| compound | system | functional | remark | result |
|---|---|---|---|---|
| pristine W(110) | reaction HfCp(OMe)3 → C8H13HfO3* + H* (by C-H scission; HfCp(OMe)3 = (cyclopentadienyl)trimethoxohafnium) at a full inhibitor layer of bis(dimethylamino)dimethylsilane (bound by SiMe2(NMe2)2 → SiC4H12N* + C2H6N*; 1.3 per nm²), 1.48 nm² surface unit cell, gas-phase pressure of 10 Pa | transition-state theory on optB88-vdW//r²SCAN+rVV10 | not checked against measurements; with estimated vibrations | activation energy of the reaction from the adsorbed state, from the local Arrhenius slope at 250 °C 1.21 eV; log10(k/s⁻¹) from the adsorbed state at 250 °C -4.6; decadic logarithm of the reverse reaction rate constant, k in s⁻¹, at 250 °C 6.5; log10 of the reaction probability at 250 °C -16.4 |
| bare Cu(111) | reaction [C5H7O2]* + AlMe2(OiPr) → Me* + [C5H7O2]AlMe(OiPr)* (AlMe2(OiPr) = isopropoxodimethylaluminium) at a full inhibitor layer of acetylacetone (enol) (bound by Hacac → C5H7O2* + ½ H2; 2.7 per nm²), 1.48 nm² cell, gas at 10 Pa | transition-state theory on r²SCAN+rVV10 | not checked against measurements; from a constrained structure, not a true saddle; with estimated vibrations | activation energy of the reaction from the adsorbed state, from the local Arrhenius slope at 250 °C 0.19 eV; log10 of the prefactor of the reaction from the adsorbed state in s⁻¹ at 250 °C 13.1; log10(k/s⁻¹) from the adsorbed state at 250 °C 11.2; log10 of the reaction probability at 250 °C 0.0 |
| pristine Mo(110) | reaction Ta(NtBu)(NMe2)3 → C10H26N4Ta* + H* (by C-H scission; Ta(NtBu)(NMe2)3 = (tert-butylimido)tris(dimethylamido)tantalum), 1.12 nm² surface unit cell, gas-phase pressure of 10 Pa | transition-state theory on rev-vdW-DF2//r²SCAN+rVV10 | this method missed its lab check on sticking probabilities; crowded by its periodic images; with estimated vibrations | activation energy of the reaction from the adsorbed state, from the local Arrhenius slope at 250 °C 0.59 eV; log10(k/s⁻¹) from the adsorbed state at 250 °C 7.6; decadic logarithm of the reverse reaction rate constant, k in s⁻¹, at 250 °C -0.4; log10 of the reaction probability at 250 °C 0.0 |
| amorphous Al2O3 with 7.2 OH per nm², carrying the product of O-H* + RuO4 → O-RuO3(OH)* | reaction RuO3(OH)* + H2 → (RuO3(OH)·H2)* (with its H-H bond parted), 1.11 nm² surface unit cell, gas-phase pressure of 10 Pa | transition-state theory on optB88-vdW//r²SCAN+rVV10 | not checked against measurements; one patch of a glass that a learned potential made; the slab has a lower form | activation energy of the reaction from the adsorbed state, from the local Arrhenius slope at 250 °C 0.17 eV; log10(k/s⁻¹) from the adsorbed state at 250 °C 9.5; decadic logarithm of the reverse reaction rate constant, k in s⁻¹, at 250 °C -14.4; log10 of the reaction probability at 250 °C -3.1 |
| amorphous HfO₂ surface with an OH density of 6.7 nm⁻² | reaction O-H* + Hf(NMe2)4 → O-Hf(NMe2)3* + HNMe2 (Hf(NMe2)4 = tetrakis(dimethylamido)hafnium) at a full inhibitor layer of 2,2,6,6-tetramethyl-3,5-heptanedione (enol) (bound by Hthd + OH* → C11H19O2* + H2O; 1.7 per nm²), 1.19 nm² surface unit cell, gas-phase pressure of 10 Pa | transition-state theory on HSE06-D3(BJ)//r²SCAN+rVV10 | not checked against measurements; a surface atom is drawn up, over an unknown barrier; an unconfirmed saddle; one patch of a glass that a learned potential made; with estimated vibrations | activation energy of the reaction from the adsorbed state, from the local Arrhenius slope at 250 °C 1.89 eV; log10(k/s⁻¹) from the adsorbed state at 250 °C -8.3; decadic logarithm of the reverse reaction rate constant, k in s⁻¹, at 250 °C 9.3; log10 of the reaction probability at 250 °C -21.8 |
| 4H-SiC(0001), with one OH on each top Si atom | reaction OH* + aniline → NHPh* + H2O, 0.98 nm² cell, gas at 10 Pa | transition-state theory on HSE06-D3(BJ)//r²SCAN+rVV10 | r2SCAN+rVV10 missed its lab check on sticking probabilities; a higher saddle may lie on the way; an unconfirmed saddle; on the hexagonally stacked one of this polytype's two terraces; with estimated vibrations | activation energy of the reaction from the adsorbed state, from the local Arrhenius slope at 250 °C 3.26 eV; log10(k/s⁻¹) from the adsorbed state at 250 °C -18.7; decadic logarithm of the reverse reaction rate constant, k in s⁻¹, at 250 °C -6.1; log10 of the reaction probability at 250 °C -30.6 |
| Si(100)-(2×1), with one H on each dimer atom | reaction Si-H* + butanal → Si-(butanal·H)*, 1.18 nm² cell, gas at 10 Pa | transition-state theory on HSE06-D3(BJ)//r²SCAN+rVV10 | r2SCAN+rVV10 missed its lab check on sticking probabilities | activation energy of the reaction from the adsorbed state, from the local Arrhenius slope at 250 °C 1.15 eV; log10(k/s⁻¹) from the adsorbed state at 250 °C 0.5; decadic logarithm of the reverse reaction rate constant, k in s⁻¹, at 250 °C -11.1; log10 of the reaction probability at 250 °C -13.0 |
| non-crystalline Si₃N₄ with 4.3 surface NH₂ and 4.3 surface NH per square nanometer | reaction N-[C3H7Cl2Si]* + HfCl4 → N-HfCl3* + [C3H7Cl2Si]Cl at a full inhibitor layer of trichloro(propyl)silane (bound by Si(nPr)Cl3 + H* → SiC3H7Cl2* + HCl; 2.6 per nm²), less one molecule per cell,, 1.16 nm² surface unit cell, gas-phase pressure of 10 Pa | transition-state theory on optB88-vdW//r²SCAN+rVV10 | not checked against measurements; an unconfirmed saddle; its edge-sharing tetrahedra may be unusually reactive; one patch of a glass that a learned potential made; the slab has a lower form; with estimated vibrations | activation energy of the reaction from the adsorbed state, from the local Arrhenius slope at 250 °C 1.67 eV; log10(k/s⁻¹) from the adsorbed state at 250 °C -3.0; decadic logarithm of the reverse reaction rate constant, k in s⁻¹, at 250 °C 0.8; log10 of the reaction probability at 250 °C -15.5 |
| amorphous SiO₂ surface with an OH density of 4.1 nm⁻² | reaction [C4H9O3P]H* + HfCp2Me2 → [C4H9O3P]Hf(C5H5)2Me* + CH4 (HfCp2Me2 = bis(cyclopentadienyl)dimethylhafnium) at a full inhibitor layer of butylphosphonic acid (bound by BuPO3H2 + OH* → PC4H10O3* + H2O; 3.4 per nm²), 1.45 nm² surface unit cell, gas-phase pressure of 10 Pa | transition-state theory on optB88-vdW//r²SCAN+rVV10 | not checked against measurements; one patch of a glass that a learned potential made; the slab has a lower form; with estimated vibrations | activation energy of the reaction from the adsorbed state, from the local Arrhenius slope at 250 °C 0.51 eV; log10(k/s⁻¹) from the adsorbed state at 250 °C 7.4; decadic logarithm of the reverse reaction rate constant, k in s⁻¹, at 250 °C -5.1; log10 of the reaction probability at 250 °C -1.9 |
| AlN(0001) with 3/4 ML NH₂ and 1/4 ML NH₃ on the top-layer Al atoms | reaction N-H* + Hf(OiPr)4 → N-Hf(OiPr)3* + iPrOH (Hf(OiPr)4 = tetraisopropoxohafnium), 1.00 nm² surface unit cell, gas-phase pressure of 10 Pa | transition-state theory on r²SCAN+rVV10 | this method missed its lab check on sticking probabilities; a lower path may exist; crowded by its periodic images; the polar slab has an unscreened field | activation energy of the reaction from the adsorbed state, from the local Arrhenius slope at 250 °C 0.89 eV; log10 of the prefactor of the reaction from the adsorbed state in s⁻¹ at 250 °C 11.2; log10(k/s⁻¹) from the adsorbed state at 250 °C 2.7; decadic logarithm of the reverse reaction rate constant, k in s⁻¹, at 250 °C 0.7; log10 of the reaction probability at 250 °C -5.5 |
| pristine Ru(0001) | reaction Ru(EtCp)(NC4H4) → C11H12NRu* + H* (by C-H scission; Ru(EtCp)(NC4H4) = (ethylcyclopentadienyl)(pyrrolyl)ruthenium) at a full inhibitor layer of aniline (bound by aniline → C6H6N* + ½ H2; 1.9 per nm²), 1.57 nm² surface unit cell, gas-phase pressure of 10 Pa | transition-state theory on rev-vdW-DF2//r²SCAN+rVV10 | not checked against measurements; a spectator ligand has slipped on or left its metal; the inhibitors move aside, over an unknown barrier; with estimated vibrations | activation energy of the reaction from the adsorbed state, from the local Arrhenius slope at 250 °C 0.71 eV; log10(k/s⁻¹) from the adsorbed state at 250 °C 6.3; log10 of the reaction probability at 250 °C 0.0 |
| Ge(100)-(2×1), with one H on each dimer atom | reaction Ge-H* + SiMe3(NMe2) → Ge-SiMe3* + HNMe2 (SiMe3(NMe2) = (dimethylamino)trimethylsilane), 1.28 nm² cell, gas at 10 Pa | transition-state theory on ωB97M-V//r²SCAN+rVV10 | r2SCAN+rVV10 missed its lab check on sticking probabilities | activation energy of the reaction from the adsorbed state, from the local Arrhenius slope at 250 °C 1.10 eV; log10(k/s⁻¹) from the adsorbed state at 250 °C 0.4; decadic logarithm of the reverse reaction rate constant, k in s⁻¹, at 250 °C 1.3; log10 of the reaction probability at 250 °C -12.4 |
| amorphous TiO₂ surface with an OH density of 4.1 nm⁻² | reaction O-H* + MoCl5 → O-MoCl4* + HCl at a full inhibitor layer of bis(dimethylamino)dimethylsilane (bound by SiMe2(NMe2)2 + H* → SiC4H12N* + C2H7N; 2.0 per nm²), 1.46 nm² surface unit cell, gas-phase pressure of 10 Pa | transition-state theory on rev-vdW-DF2//r²SCAN+rVV10 | not checked against measurements; one patch of a glass that a learned potential made; the adsorbed precursor is ionized, so this holds only at about one per cell; with estimated vibrations | activation energy of the reaction from the adsorbed state, from the local Arrhenius slope at 400 °C 0.54 eV; log10(k/s⁻¹) from the adsorbed state at 400 °C 8.5 |
| clean TiN(100) | reaction MoO2Br2 → MoO2Br* + Br* at a full inhibitor layer of bis(dimethylamino)dimethylsilane (bound by SiMe2(NMe2)2 → SiC4H12N* + C2H6N*; 1.1 per nm²), 1.78 nm² surface unit cell, gas-phase pressure of 10 Pa | transition-state theory on optB88-vdW//r²SCAN+rVV10 | not checked against measurements; from a constrained structure, not a true saddle; with estimated vibrations | activation energy of the reaction from the adsorbed state, from the local Arrhenius slope at 400 °C 0.43 eV; log10(k/s⁻¹) from the adsorbed state at 400 °C 10.0; decadic logarithm of the reverse reaction rate constant, k in s⁻¹, at 400 °C 8.0; log10 of the forward turnover frequency in s⁻¹ at 400 °C, neglecting the reverse reaction 4.1 |
| amorphous Ta2O5 with 4.7 OH per nm² | reaction O-H* + HfCl4 → O-HfCl3* + HCl at a full inhibitor layer of ethanol (bound by EtOH + OH* → C2H5O* + H2O; 4.7 per nm²), less one molecule per cell,, 1.27 nm² cell, gas at 10 Pa | transition-state theory on ωB97M-V//r²SCAN+rVV10 | not checked against measurements; one patch of a glass that a learned potential made; the slab has a lower form; with estimated vibrations | activation energy of the reaction from the adsorbed state, from the local Arrhenius slope at 250 °C 0.37 eV; log10(k/s⁻¹) from the adsorbed state at 250 °C 9.6; decadic logarithm of the reverse reaction rate constant, k in s⁻¹, at 250 °C 7.9; log10 of the reaction probability at 250 °C 0.0 |
| hydroxylated monoclinic ZrO2(-111), with 4.5 bridging OH per nm² | reaction [C4H11O3P]* + Ru(tmm)(CO)3 → [C4H11O3P]Ru(tmm)(CO)2* + CO (Ru(tmm)(CO)3 = tricarbonyl(trimethylenemethane)ruthenium) at a full inhibitor layer of butylphosphonic acid (bound by BuPO3H2 + OH* → PC4H10O3* + H2O; 4.5 per nm²), less one molecule per cell,, 1.33 nm² cell, gas at 10 Pa | transition-state theory on ωB97M-V//r²SCAN+rVV10 | not checked against measurements; from a constrained structure, not a true saddle; the reference layer relaxed to a lower form; with estimated vibrations | activation energy of the reaction from the adsorbed state, from the local Arrhenius slope at 250 °C 2.34 eV; log10(k/s⁻¹) from the adsorbed state at 250 °C -9.3; decadic logarithm of the reverse reaction rate constant, k in s⁻¹, at 250 °C 4.6; log10 of the reaction probability at 250 °C -21.5 |
| pristine Pt(111) | reaction Ru(tmm)(CO)3 → Ru(tmm)(CO)2* + CO* (Ru(tmm)(CO)3 = tricarbonyl(trimethylenemethane)ruthenium) at a full inhibitor layer of trimethoxy(propyl)silane (bound by Si(nPr)(OMe)3 → SiC6H15O3* + ½ H2; 1.8 per nm²), less one molecule per cell,, 1.67 nm² surface unit cell, gas-phase pressure of 10 Pa | transition-state theory on optB88-vdW//r²SCAN+rVV10 | not checked against measurements; with estimated vibrations | activation energy of the reaction from the adsorbed state, from the local Arrhenius slope at 250 °C 0.37 eV; log10(k/s⁻¹) from the adsorbed state at 250 °C 9.5; decadic logarithm of the reverse reaction rate constant, k in s⁻¹, at 250 °C 9.7; log10 of the forward turnover frequency in s⁻¹ at 250 °C, neglecting the reverse reaction 4.2 |
| amorphous InGaZnO₄ surface with an OH density of 6.9 nm⁻² | reaction [C6H6N]* + HfCl4 → Cl* + [C6H6N]HfCl3 at a full inhibitor layer of aniline (bound by aniline + OH* → C6H6N* + H2O; 4.3 per nm²), less one molecule per cell,, 1.16 nm² surface unit cell, gas-phase pressure of 10 Pa | transition-state theory on optB88-vdW//r²SCAN+rVV10 | not checked against measurements; from a constrained structure, not a true saddle; one patch of a glass that a learned potential made; the slab has a lower form; with estimated vibrations | activation energy of the reaction from the adsorbed state, from the local Arrhenius slope at 250 °C 0.99 eV; log10(k/s⁻¹) from the adsorbed state at 250 °C 3.6; decadic logarithm of the reverse reaction rate constant, k in s⁻¹, at 250 °C 10.6; log10 of the reaction probability at 250 °C -4.6 |
| bare C54 TiSi₂(001) surface | reaction MoO2Cl2 → MoO2Cl* + Cl* at a full inhibitor layer of aniline (bound by aniline → C6H6N* + H*; 4.5 per nm²), 1.57 nm² surface unit cell, gas-phase pressure of 10 Pa | transition-state theory on optB88-vdW//r²SCAN+rVV10 | not checked against measurements; from a constrained structure, not a true saddle; the slab has a lower form; the top may be a constrained point on the way into the layer; with estimated vibrations | activation energy of the reaction from the adsorbed state, from the local Arrhenius slope at 400 °C 0.85 eV; log10(k/s⁻¹) from the adsorbed state at 400 °C 5.8; log10 of the forward turnover frequency in s⁻¹ at 400 °C, neglecting the reverse reaction -4.1 |